wurtzite gallium nitride, Ca–In defect pair (CaGa–InGa), charge +1, spin 1, about Cs symmetry, nucleus: Ga with 4 N at 1.91 to 1.99 Å, 1.99 Å from the atom with the most spin, mean of 2 alike by DD-PBE0 on HSE06 geometries (remark: the isotropic part lacks core polarization) -> gallium-69 contact hyperfine constant -40.4 MHz, ⁶⁹Ga anisotropic hyperfine parameter b (A∥ = a + 2b) 0.91 MHz